Relaxed structures from a DFT study of these cases:
- MoCl5 adsorbed on a full inhibitor layer of ethanol (bound by EtOH + OH* → C2H5O* + H2O; 3.4 per nm²) on amorphous WO3 with 4.1 OH per nm² (a model of tungsten's native oxide)
- the reaction MoCl5 → MoCl4* + Cl* at a full inhibitor layer of ethanol (bound by EtOH + OH* → C2H5O* + H2O; 3.4 per nm²) on amorphous WO3 with 4.1 OH per nm² (a model of tungsten's native oxide)
- the reaction O-H* + MoCl5 → O-MoCl4* + HCl at a full inhibitor layer of ethanol (bound by EtOH + OH* → C2H5O* + H2O; 3.4 per nm²) on amorphous WO3 with 4.1 OH per nm² (a model of tungsten's native oxide)
- the reaction [C2H5O]* + MoCl5 → Cl* + [C2H5O]MoCl4 at a full inhibitor layer of ethanol (bound by EtOH + OH* → C2H5O* + H2O; 3.4 per nm²) on amorphous WO3 with 4.1 OH per nm² (a model of tungsten's native oxide)
- MoCl5 adsorbed on a full inhibitor layer of ethanol (bound by EtOH + OH* → C2H5O* + H2O; 3.4 per nm²), less one molecule per cell, on amorphous WO3 with 4.1 OH per nm² (a model of tungsten's native oxide)
- the reaction MoCl5 → MoCl4* + Cl* at a full inhibitor layer of ethanol (bound by EtOH + OH* → C2H5O* + H2O; 3.4 per nm²), less one molecule per cell, on amorphous WO3 with 4.1 OH per nm² (a model of tungsten's native oxide)
- the reaction O-H* + MoCl5 → O-MoCl4* + HCl at a full inhibitor layer of ethanol (bound by EtOH + OH* → C2H5O* + H2O; 3.4 per nm²), less one molecule per cell, on amorphous WO3 with 4.1 OH per nm² (a model of tungsten's native oxide)
- the reaction [C2H5O]* + MoCl5 → Cl* + [C2H5O]MoCl4 at a full inhibitor layer of ethanol (bound by EtOH + OH* → C2H5O* + H2O; 3.4 per nm²), less one molecule per cell, on amorphous WO3 with 4.1 OH per nm² (a model of tungsten's native oxide)

They can include metastable forms and reference structures, such as a clean host or a free molecule. Learned potentials proposed many of the starting structures, and made any amorphous part.

A slab (C10Cl5H26MoO75W24, net moment 1 μB), relaxed in r2SCAN+rVV10 with the first 41 atoms held:
141
Lattice="13 0 0 -6.5 11.2583 0 0 0 30" pbc="T T F"
O 9.265 6.312 6
O 4.03 7.802 6.834
O 5.083 1.396 6.901
O 6.802 7.093 6.995
W 8.525 6.497 7.505
O 9.619 2.319 7.848
W 5.19 7.299 7.954
O -4.59 11.031 8.09
O 8.461 4.839 8.161
O -3.351 7.589 8.39
W 5.209 1.922 8.495
O -0.436 8.037 8.541
O 4.078 3.421 8.591
O 6.772 2.964 8.651
O 0 2.267 8.779
O 4.562 5.848 8.786
O 1.914 5.646 9.039
W 8.707 3.062 9.056
O 5.324 8.605 9.173
O 6.236 0.538 9.312
O -2.498 9.727 9.434
O 3.776 1.086 9.534
O 7.17 6.813 9.628
W -1.751 8.041 9.59
W 3.143 4.679 9.686
W -3.952 10.958 9.659
O -5.116 9.355 10.006
O -2.032 6.262 10.066
O 8.383 1.628 10.191
O 9.856 3.882 10.182
O 2.038 3.284 10.321
W 0.402 2.379 10.408
O 1.269 0.734 10.642
W 6.707 8.163 10.662
O -0.513 4.042 10.75
W 7.045 0.512 11.014
O 11.819 1.503 11.228
O 2.555 7.682 11.188
O 1.342 10.29 11.179
O 3.686 5.254 11.291
O -0.996 8.367 11.286
O 5.69 9.823 11.298
W -1.933 4.94 11.444
O 5.272 7.293 11.627
O 5.354 0.163 11.735
O -3.512 10.357 11.789
O 9.235 5.733 11.951
O 7.747 7.899 12.197
W 5.12 11.225 12.198
W 3.581 7.036 12.365
O 7.213 1.656 12.524
O -1.003 6.099 12.466
O 3.191 1.634 12.658
O 3.469 10.96 12.667
O 10.593 3.755 12.784
W 3.889 0.112 12.94
O 0.614 2.791 12.855
W -0.707 8.119 13.192
W 8.75 6.758 13.319
O 1.031 8.664 13.268
O -2.732 7.682 13.399
O 2.279 6.035 13.457
O 3.606 8.418 13.582
O -1.349 9.658 13.674
O 6.108 11.22 13.656
O 7.176 5.868 13.897
O 4.57 5.784 13.969
O 5.252 0.899 14.25
O 1.425 11.249 14.341
W 6.778 1.826 14.384
O 6.114 3.461 14.386
W 2.337 9.726 14.387
O 8.626 2.798 14.47
W 0.703 3.199 14.538
O 9.592 5.423 14.558
O -3.692 10.792 14.562
O 10.917 1.757 14.737
O 2.585 3.47 14.69
W 10.141 3.677 14.702
O -0.917 4.03 14.783
O -0.567 7.301 14.904
O 8.214 8.116 14.892
W 3.041 5.284 15.027
W 6.06 5.422 15.329
O 3.944 10.418 15.296
H 0.446 5.734 15.421
O 0.436 1.721 15.488
W 11.739 0.422 15.626
O 1.086 5.002 15.562
W -4.65 9.709 15.633
O 1.717 9.028 15.802
H -1.566 8.716 16.022
O 6.72 10.343 15.991
O 4.441 4.612 16.077
O 5.934 6.938 16.101
H -2.235 7.067 16.085
C -1.309 7.653 16.09
O 7.045 1.611 16.203
O 2.935 6.677 16.22
H 8.934 0.89 16.504
O 10.218 3.691 16.555
O 7.253 4.725 16.565
C 8.116 1.313 17.088
O -3.835 9.478 17.17
O 11.455 0.801 17.261
H -0.89 3.79 17.324
C -0.488 7.394 17.33
H 0.394 8.029 17.338
H -0.173 6.352 17.392
H 8.458 2.263 17.503
H 4.353 8.502 17.477
C -1.908 4.074 17.612
C 3.111 6.765 17.64
H -1.951 5.166 17.683
H 0.819 10.683 17.731
H 8.772 5.149 17.849
C 7.696 5.301 17.801
H 7.493 6.376 17.766
H 3.9 6.047 17.892
H 2.676 8.865 17.924
H 2.178 6.439 18.11
C 3.495 8.163 18.056
C 7.68 0.357 18.167
H -1.099 7.614 18.207
H 8.535 0.133 18.809
Cl 1.737 0.646 18.77
H 6.888 0.79 18.778
H 10.743 2.348 18.846
C 10.7 3.433 18.922
H 5.908 4.812 18.895
Cl 6.835 8.98 18.937
H 7.17 3.577 18.994
C 6.985 4.652 18.964
H 3.776 8.144 19.111
Cl -1.845 10.338 19.083
H 9.702 3.74 19.235
Mo -4.039 9.764 19.304
Cl -3.395 7.521 19.625
H -1.595 3.754 19.691
H 7.343 5.098 19.894
Cl -4.189 10.148 21.514

A slab (C10Cl5H26MoO75W24, net moment 1 μB), relaxed in r2SCAN+rVV10 with the first 41 atoms held:
141
Lattice="13 0 0 -6.5 11.2583 0 0 0 30" pbc="T T F"
O 9.265 6.312 6
O 4.03 7.802 6.834
O 5.083 1.396 6.901
O 6.802 7.093 6.995
W 8.525 6.497 7.505
O 9.619 2.319 7.848
W 5.19 7.299 7.954
O -4.59 11.031 8.09
O 8.461 4.839 8.161
O -3.351 7.589 8.39
W 5.209 1.922 8.495
O -0.436 8.037 8.541
O 4.078 3.421 8.591
O 6.772 2.964 8.651
O 0 2.267 8.779
O 4.562 5.848 8.786
O 1.914 5.646 9.039
W 8.707 3.062 9.056
O 5.324 8.605 9.173
O 6.236 0.538 9.312
O -2.498 9.727 9.434
O 3.776 1.086 9.534
O 7.17 6.813 9.628
W -1.751 8.041 9.59
W 3.143 4.679 9.686
W -3.952 10.958 9.659
O -5.116 9.355 10.006
O -2.032 6.262 10.066
O 8.383 1.628 10.191
O 9.856 3.882 10.182
O 2.038 3.284 10.321
W 0.402 2.379 10.408
O 1.269 0.734 10.642
W 6.707 8.163 10.662
O -0.513 4.042 10.75
W 7.045 0.512 11.014
O 11.819 1.503 11.228
O 2.555 7.682 11.188
O 1.342 10.29 11.179
O 3.686 5.254 11.291
O -0.996 8.367 11.286
O 5.691 9.826 11.295
W -1.933 4.937 11.442
O 5.274 7.291 11.628
O 5.358 0.156 11.729
O -3.509 10.372 11.783
O 9.23 5.742 11.961
O 7.747 7.901 12.202
W 5.122 11.224 12.201
W 3.58 7.033 12.364
O 7.206 1.652 12.528
O -1.006 6.099 12.461
O 3.212 1.664 12.621
O 3.47 10.955 12.668
O 0.62 2.806 12.835
O 10.585 3.751 12.775
W 3.891 0.138 12.929
W -0.703 8.125 13.187
W 8.75 6.767 13.327
O 1.032 8.668 13.256
O -2.729 7.675 13.424
O 2.289 6.033 13.457
O 3.609 8.417 13.581
O -1.358 9.656 13.676
O 6.108 11.2 13.663
O 7.185 5.876 13.94
O 4.576 5.775 13.986
O 5.252 0.899 14.242
O 1.42 11.242 14.343
W 6.782 1.831 14.391
O 6.11 3.46 14.417
W 2.338 9.722 14.384
O 8.615 2.802 14.454
W 0.695 3.215 14.52
O -3.721 10.833 14.52
O 9.586 5.414 14.564
O 10.904 1.748 14.703
O 2.577 3.471 14.7
W 10.133 3.671 14.694
O -0.929 4.04 14.764
O -0.536 7.281 14.888
O 8.2 8.169 14.889
W 3.039 5.283 15.04
O 3.934 10.417 15.304
W 6.054 5.434 15.354
H 0.45 5.762 15.375
O 0.398 1.738 15.456
O 1.075 5.02 15.54
W 11.722 0.43 15.626
W -4.659 9.766 15.618
O 1.712 9.009 15.79
H -2.201 6.863 16.012
H -1.713 8.57 15.982
O 6.708 10.38 16.037
O 4.43 4.617 16.098
O 5.911 6.947 16.128
C -1.345 7.543 16.051
O 7.068 1.606 16.208
O 2.933 6.684 16.225
O 10.221 3.643 16.554
O 7.192 4.692 16.62
H 8.993 1.143 16.708
H 1.3 11.122 16.984
C 7.983 0.937 17.068
O -3.806 9.525 17.134
O 11.414 0.841 17.25
H -0.875 3.363 17.258
C -0.539 7.367 17.315
H -0.112 6.366 17.386
H 0.271 8.092 17.353
Cl 2.707 1.337 17.489
C -1.776 3.919 17.533
H -1.551 4.986 17.474
H 9.367 5.967 17.514
H 8.047 7.148 17.457
H 4.475 8.443 17.486
C 3.105 6.797 17.643
Cl -1.249 10.616 17.772
H 3.842 6.036 17.922
H 2.807 8.929 17.852
C 7.432 5.15 17.961
C 8.433 6.277 17.982
C 3.572 8.179 18.036
H 2.149 6.545 18.112
H -1.194 7.524 18.175
H 6.475 5.466 18.387
C 7.823 1.409 18.492
H 7.786 4.287 18.522
H 8.158 2.437 18.594
H 6.787 1.336 18.82
Mo -3.265 10.751 18.834
C 10.776 3.533 18.919
H 10.558 2.468 18.969
H 8.64 6.572 19.013
H 8.44 0.785 19.143
H 3.805 8.17 19.103
H 9.902 4.105 19.23
Cl -5.473 10.485 19.327
H -1.414 3.75 19.618
Cl -2.747 8.847 20.07
Cl 3.859 0.845 20.531

A slab (C10Cl5H26MoO75W24, net moment 1 μB), relaxed in r2SCAN+rVV10 with the first 41 atoms held:
141
Lattice="13 0 0 -6.5 11.2583 0 0 0 30" pbc="T T F"
O 9.265 6.312 6
O 4.03 7.802 6.834
O 5.083 1.396 6.901
O 6.802 7.093 6.995
W 8.525 6.497 7.505
O 9.619 2.319 7.848
W 5.19 7.299 7.954
O -4.59 11.031 8.09
O 8.461 4.839 8.161
O -3.351 7.589 8.39
W 5.209 1.922 8.495
O -0.436 8.037 8.541
O 4.078 3.421 8.591
O 6.772 2.964 8.651
O 0 2.267 8.779
O 4.562 5.848 8.786
O 1.914 5.646 9.039
W 8.707 3.062 9.056
O 5.324 8.605 9.173
O 6.236 0.538 9.312
O -2.498 9.727 9.434
O 3.776 1.086 9.534
O 7.17 6.813 9.628
W -1.751 8.041 9.59
W 3.143 4.679 9.686
W -3.952 10.958 9.659
O -5.116 9.355 10.006
O -2.032 6.262 10.066
O 8.383 1.628 10.191
O 9.856 3.882 10.182
O 2.038 3.284 10.321
W 0.402 2.379 10.408
O 1.269 0.734 10.642
W 6.707 8.163 10.662
O -0.513 4.042 10.75
W 7.045 0.512 11.014
O 11.819 1.503 11.228
O 2.555 7.682 11.188
O 1.342 10.29 11.179
O 3.686 5.254 11.291
O -0.996 8.367 11.286
O 5.687 9.823 11.304
W -1.931 4.938 11.446
O 5.275 7.291 11.627
O 5.352 0.165 11.729
O -3.508 10.365 11.793
O 9.233 5.737 11.957
O 7.75 7.907 12.202
W 5.117 11.228 12.2
W 3.582 7.042 12.366
O 7.215 1.646 12.514
O -1 6.099 12.465
O 3.188 1.643 12.656
O 3.465 10.971 12.677
O 10.594 3.76 12.791
W 3.895 0.125 12.94
O 0.6 2.804 12.852
W -0.699 8.127 13.188
W 8.757 6.77 13.32
O 1.035 8.676 13.264
O -2.724 7.688 13.399
O 2.28 6.044 13.459
O 3.61 8.43 13.575
O -1.343 9.662 13.681
O 6.103 11.231 13.658
O 7.178 5.899 13.913
O 4.568 5.802 13.977
O 5.276 0.916 14.218
W 6.796 1.87 14.377
O 6.123 3.495 14.352
W 2.341 9.737 14.391
O 1.419 11.253 14.373
O 8.618 2.802 14.459
W 0.695 3.209 14.536
O 9.591 5.426 14.564
O -3.682 10.806 14.567
O 10.909 1.762 14.749
O 2.575 3.476 14.688
W 10.136 3.681 14.714
O -0.931 4.032 14.806
O -0.557 7.296 14.897
O 8.242 8.131 14.917
W 3.036 5.289 15.03
W 6.054 5.447 15.331
O 3.946 10.42 15.311
H 0.441 5.749 15.405
O 0.437 1.732 15.485
W 11.738 0.428 15.631
O 1.077 5.014 15.55
W -4.625 9.726 15.651
O 1.726 9.014 15.795
H -1.524 8.72 16.033
O 6.744 10.364 15.99
O 4.437 4.608 16.067
O 5.923 6.948 16.129
H -2.225 7.085 16.084
C -1.287 7.652 16.09
O 6.93 1.63 16.205
O 2.931 6.668 16.237
O 10.17 3.68 16.566
O 7.209 4.697 16.564
H -0.002 10.925 16.63
C 6.791 0.582 17.156
O -3.777 9.528 17.183
H 8.879 0.047 17.286
O 11.479 0.809 17.268
H -0.954 3.891 17.345
C -0.464 7.365 17.322
H 0.448 7.956 17.31
H -0.204 6.308 17.394
H 4.335 8.503 17.511
C -1.99 4.103 17.633
H -2.104 5.19 17.716
C 3.124 6.741 17.657
H 5.97 0.879 17.812
C 8.07 0.383 17.933
C 7.542 5.136 17.884
H 3.932 6.038 17.889
H 8.625 5.059 17.972
H 7.256 6.189 17.976
H 2.648 8.828 17.955
H 2.204 6.389 18.133
C 3.481 8.142 18.084
H -1.048 7.63 18.204
H 8.381 1.311 18.415
Cl 1.986 0.668 18.698
H 1.41 10.887 18.706
H 10.785 2.341 18.843
H 7.125 3.228 18.792
H 5.756 4.348 18.791
C 10.656 3.418 18.931
C 6.839 4.274 18.904
Cl 6.804 9.118 19.005
H 3.762 8.121 19.139
H 9.63 3.636 19.229
Mo -3.986 9.77 19.301
Cl -3.469 7.507 19.391
Cl -1.705 10.182 19.351
H -1.68 3.789 19.714
H 7.106 4.609 19.908
Cl -4.231 10.144 21.504

A slab (C10H26O75W24), relaxed in r2SCAN+rVV10 with the first 41 atoms held:
135
Lattice="13 0 0 -6.5 11.2583 0 0 0 27.5" pbc="T T F"
O 9.265 6.312 6
O 4.03 7.802 6.834
O 5.083 1.396 6.901
O 6.802 7.093 6.995
W 8.525 6.497 7.505
O 9.619 2.319 7.848
W 5.19 7.299 7.954
O -4.59 11.031 8.09
O 8.461 4.839 8.161
O -3.351 7.589 8.39
W 5.209 1.922 8.495
O -0.436 8.037 8.541
O 4.078 3.421 8.591
O 6.772 2.964 8.651
O 0 2.267 8.779
O 4.562 5.848 8.786
O 1.914 5.646 9.039
W 8.707 3.062 9.056
O 5.324 8.605 9.173
O 6.236 0.538 9.312
O -2.498 9.727 9.434
O 3.776 1.086 9.534
O 7.17 6.813 9.628
W -1.751 8.041 9.59
W 3.143 4.679 9.686
W -3.952 10.958 9.659
O -5.116 9.355 10.006
O -2.032 6.262 10.066
O 8.383 1.628 10.191
O 9.856 3.882 10.182
O 2.038 3.284 10.321
W 0.402 2.379 10.407
O 1.269 0.734 10.642
W 6.707 8.163 10.662
O -0.513 4.042 10.75
W 7.045 0.512 11.014
O 11.819 1.503 11.228
O 2.555 7.682 11.188
O 1.342 10.29 11.179
O 3.686 5.254 11.291
O -0.996 8.367 11.286
O 5.695 9.827 11.313
W -1.934 4.943 11.449
O 5.273 7.292 11.631
O 5.363 0.167 11.729
O -3.505 10.384 11.771
O 9.248 5.746 11.978
O 7.753 7.893 12.193
W 5.129 11.23 12.214
W 3.581 7.035 12.363
O 7.221 1.652 12.526
O -0.998 6.099 12.467
O 3.211 1.686 12.603
O 3.476 10.96 12.684
O 10.599 3.751 12.789
W 3.876 0.158 12.926
O 0.604 2.793 12.884
W -0.702 8.137 13.184
W 8.756 6.783 13.343
O 1.038 8.675 13.26
O -2.712 7.678 13.413
O 2.291 6.033 13.468
O 3.61 8.417 13.58
O -1.354 9.67 13.66
O 6.115 11.218 13.675
O 7.18 5.879 13.926
O 4.581 5.785 13.993
O 5.259 0.911 14.216
W 6.787 1.846 14.376
O 6.108 3.468 14.389
W 2.34 9.728 14.383
O 1.415 11.246 14.364
O 8.62 2.797 14.464
O -3.728 10.878 14.499
W 0.689 3.219 14.562
O 9.584 5.414 14.572
O 10.932 1.761 14.724
O 2.575 3.482 14.713
W 10.138 3.67 14.7
O -0.924 4.063 14.802
O -0.547 7.33 14.912
O 8.214 8.146 14.87
W 3.043 5.291 15.045
W 6.063 5.435 15.34
O 3.936 10.419 15.306
H 0.456 5.765 15.44
O 0.42 1.753 15.531
O 1.087 5.028 15.593
W -4.664 9.773 15.591
W 11.724 0.422 15.656
O 1.725 9.009 15.792
H -1.717 8.695 15.918
H -2.257 7.01 16.003
C -1.379 7.662 16.036
O 4.436 4.622 16.101
O 6.697 10.401 16.075
O 6.985 1.606 16.21
O 2.952 6.707 16.219
O 5.948 6.929 16.156
O 10.205 3.649 16.565
O 7.215 4.631 16.551
H 0.527 10.919 16.844
H 8.537 0.565 17.044
O -3.773 9.595 17.035
C 7.446 0.63 17.128
O 11.367 0.834 17.272
H -0.918 3.273 17.288
C -0.624 7.516 17.336
H 9.365 5.96 17.439
H 0.21 8.215 17.375
H -1.523 4.919 17.535
H -0.231 6.506 17.464
H 4.517 8.428 17.502
C -1.799 3.861 17.56
C 3.097 6.822 17.635
H 7.963 7.033 17.577
H 2.855 8.964 17.814
C 7.532 4.946 17.907
H 3.812 6.047 17.937
C 8.444 6.148 17.99
C 3.593 8.194 18.03
H 2.126 6.598 18.087
H -1.309 7.726 18.161
H 8.003 4.055 18.322
H 6.592 5.124 18.441
C 7.03 1.014 18.53
H 5.944 1.09 18.6
H 7.468 1.97 18.817
H 10.359 2.422 18.907
C 10.707 3.454 18.927
H 8.693 6.353 19.034
H 3.795 8.19 19.104
H 7.374 0.253 19.233
H 9.91 4.108 19.278
H -1.464 3.519 19.636

A slab (C10Cl4H25MoO75W24, net moment 1 μB), relaxed in r2SCAN+rVV10 with the first 41 atoms held:
139
Lattice="13 0 0 -6.5 11.2583 0 0 0 30" pbc="T T F"
O 9.265 6.312 6
O 4.03 7.802 6.834
O 5.083 1.396 6.901
O 6.802 7.093 6.995
W 8.525 6.497 7.505
O 9.619 2.319 7.848
W 5.19 7.299 7.954
O -4.59 11.031 8.09
O 8.461 4.839 8.161
O -3.351 7.589 8.39
W 5.209 1.922 8.495
O -0.436 8.037 8.541
O 4.078 3.421 8.591
O 6.772 2.964 8.651
O 0 2.267 8.779
O 4.562 5.848 8.786
O 1.914 5.646 9.039
W 8.707 3.062 9.056
O 5.324 8.605 9.173
O 6.236 0.538 9.312
O -2.498 9.727 9.434
O 3.776 1.086 9.534
O 7.17 6.813 9.628
W -1.751 8.041 9.59
W 3.143 4.679 9.686
W -3.952 10.958 9.659
O -5.116 9.355 10.006
O -2.032 6.262 10.066
O 8.383 1.628 10.191
O 9.856 3.882 10.182
O 2.038 3.284 10.321
W 0.402 2.379 10.408
O 1.269 0.734 10.642
W 6.707 8.163 10.662
O -0.513 4.042 10.75
W 7.045 0.512 11.014
O 11.819 1.503 11.228
O 2.555 7.682 11.188
O 1.342 10.29 11.179
O 3.686 5.254 11.291
O -0.996 8.367 11.286
O 5.717 9.825 11.359
W -1.933 4.975 11.468
O 5.248 7.317 11.631
O 5.344 0.191 11.733
O -3.513 10.386 11.762
O 9.273 5.679 11.994
O 7.744 7.804 12.177
W 5.113 11.235 12.228
W 3.577 7.069 12.389
O 7.192 1.68 12.494
O -0.99 6.132 12.451
O 3.126 1.666 12.66
O 3.451 11.001 12.671
W 3.852 0.15 12.935
O 10.768 3.779 12.892
W -0.71 8.172 13.199
O -2.732 7.702 13.344
O 1.025 8.74 13.257
W 8.786 6.735 13.379
O 2.161 6.175 13.53
O 3.589 8.475 13.568
O 12.56 0.058 13.702
O -1.384 9.701 13.668
O 4.45 5.791 13.936
O 7.207 5.808 13.959
O 5.233 0.924 14.222
O 7.904 0.064 14.339
W 6.737 1.896 14.334
O 8.578 2.904 14.325
O 6.015 3.488 14.266
W 2.291 9.785 14.381
O 1.963 3.663 14.453
O -3.765 10.829 14.495
O 9.66 5.434 14.562
W 10.129 3.608 14.714
O 10.878 1.821 14.884
O -0.609 7.397 14.888
O 8.225 8.103 14.867
O -0.776 4.061 15.148
W 2.814 5.428 15.098
W 5.904 5.474 15.226
O 3.896 10.464 15.293
W -4.702 9.732 15.595
O 0.306 1.64 15.671
W 11.711 0.399 15.765
W 0.738 3.397 15.757
O 1.641 9.12 15.801
O 4.223 4.616 15.963
H -2.27 6.968 15.998
O 5.808 7.007 15.972
H -1.765 8.669 16.002
O 3.016 6.96 16.082
C -1.408 7.637 16.053
O 6.621 10.306 16.062
O 6.996 1.736 16.163
O 9.955 3.749 16.547
O 1.502 4.989 16.478
H -0.536 10.547 16.495
O 6.757 4.593 16.618
H 8.242 0.261 16.861
O -3.816 9.569 17.038
C 7.339 0.794 17.169
Cl 2.773 2.188 17.16
H -0.199 6.406 17.348
C -0.611 7.414 17.313
O 11.312 0.743 17.383
H 0.213 8.123 17.368
H 4.695 8.58 17.422
C -0.317 11.108 17.404
H -1.763 4.979 17.548
H 9.529 5.466 17.538
C 3.148 7.09 17.507
C 10.212 4.613 17.638
H 5.287 0.397 17.702
H 3.066 9.246 17.66
O 0.13 3.23 17.809
H 3.784 6.26 17.835
H 2.151 6.934 17.926
C 3.732 8.422 17.906
H 5.403 3.859 17.952
C 6.429 4.244 17.956
H 7.582 1.365 18.07
H 7.092 3.425 18.239
H -1.268 7.565 18.173
H -0.058 10.4 18.194
H 5.946 6.259 18.564
C 10.022 3.874 18.941
C 6.576 5.428 18.885
H 7.608 5.78 18.918
Mo 1.222 2.623 19.019
H 10.658 2.99 18.968
H 3.884 8.414 18.988
H 8.987 3.563 19.072
Cl 1.279 0.406 19.427
Cl 2.826 4.006 19.844
H 10.296 4.524 19.774
H 6.28 5.137 19.895
Cl -0.07 2.986 20.872

A slab (C10H26O75W24), relaxed in r2SCAN+rVV10 with the first 41 atoms held:
135
Lattice="13 0 0 -6.5 11.2583 0 0 0 27.5" pbc="T T F"
O 9.265 6.312 6
O 4.03 7.802 6.834
O 5.083 1.396 6.901
O 6.802 7.093 6.995
W 8.525 6.497 7.505
O 9.619 2.319 7.848
W 5.19 7.299 7.954
O -4.59 11.031 8.09
O 8.461 4.839 8.161
O -3.351 7.589 8.39
W 5.209 1.922 8.495
O -0.436 8.037 8.541
O 4.078 3.421 8.591
O 6.772 2.964 8.651
O 0 2.267 8.779
O 4.562 5.848 8.786
O 1.914 5.646 9.039
W 8.707 3.062 9.056
O 5.324 8.605 9.173
O 6.236 0.538 9.312
O -2.498 9.727 9.434
O 3.776 1.086 9.534
O 7.17 6.813 9.628
W -1.751 8.041 9.59
W 3.143 4.679 9.686
W -3.952 10.958 9.659
O -5.116 9.355 10.006
O -2.032 6.262 10.066
O 8.383 1.628 10.191
O 9.856 3.882 10.182
O 2.038 3.284 10.321
W 0.402 2.379 10.407
O 1.269 0.734 10.642
W 6.707 8.163 10.662
O -0.513 4.042 10.75
W 7.045 0.512 11.014
O 11.819 1.503 11.228
O 2.555 7.682 11.188
O 1.342 10.29 11.179
O 3.686 5.254 11.291
O -0.996 8.367 11.286
O 5.694 9.829 11.306
W -1.932 4.943 11.447
O 5.272 7.296 11.631
O 5.363 0.162 11.732
O -3.505 10.378 11.77
O 9.251 5.739 11.973
O 7.756 7.889 12.19
W 5.129 11.229 12.213
W 3.581 7.034 12.362
O 7.211 1.658 12.526
O -0.994 6.1 12.464
O 3.207 1.672 12.616
O 3.477 10.954 12.684
O 10.611 3.752 12.789
W 3.876 0.143 12.93
O 0.594 2.797 12.882
W -0.706 8.128 13.187
W 8.754 6.772 13.341
O 1.034 8.666 13.268
O -2.714 7.673 13.411
O 2.281 6.031 13.46
O 3.603 8.411 13.587
O -1.353 9.664 13.666
O 6.12 11.207 13.671
O 7.172 5.865 13.895
O 4.571 5.779 13.971
O 5.256 0.909 14.229
W 6.791 1.828 14.379
O 8.631 2.778 14.428
O 6.125 3.462 14.406
W 2.336 9.723 14.388
O 1.413 11.243 14.352
O -3.723 10.851 14.502
W 0.687 3.211 14.562
O 9.582 5.403 14.569
O 10.939 1.748 14.714
O 2.573 3.477 14.706
W 10.137 3.657 14.694
O -0.929 4.047 14.826
O -0.555 7.308 14.908
O 8.216 8.12 14.873
W 3.038 5.288 15.03
W 6.06 5.425 15.319
O 3.936 10.414 15.308
H 0.451 5.759 15.43
O 0.431 1.74 15.523
W 11.734 0.413 15.648
O 1.085 5.023 15.582
W -4.66 9.747 15.595
O 1.716 9.018 15.801
H -2.266 7.025 16.013
H -1.657 8.691 15.966
O 4.437 4.618 16.083
O 5.941 6.935 16.106
C -1.361 7.642 16.051
O 6.702 10.384 16.069
O 7.039 1.624 16.204
O 2.952 6.701 16.207
O 10.159 3.62 16.559
O 7.248 4.721 16.565
H 8.591 0.401 16.751
O -3.769 9.569 17.039
H -0.078 10.469 17.131
C 7.735 0.908 17.203
O 11.39 0.833 17.264
H -0.953 3.647 17.345
C -0.592 7.424 17.333
H -0.28 6.384 17.445
H 0.292 8.058 17.355
H 4.521 8.42 17.478
C -1.962 3.98 17.613
C 3.109 6.81 17.622
H -1.951 5.074 17.668
C 7.649 5.263 17.82
H 7.408 6.332 17.823
H 2.863 8.95 17.818
H 8.125 1.644 17.913
H 8.731 5.144 17.885
H 3.829 6.035 17.913
C 0.3 11.18 17.867
C 3.606 8.181 18.018
H 2.143 6.58 18.082
H -1.238 7.682 18.175
H 5.955 0.436 18.325
H 0.837 10.624 18.64
H 10.609 2.286 18.861
C 10.608 3.372 18.928
H 7.156 3.469 18.909
C 6.939 4.537 18.94
H 5.859 4.668 18.853
H 3.825 8.172 19.088
H 9.616 3.714 19.222
H -1.686 3.673 19.705
H 7.261 4.934 19.904
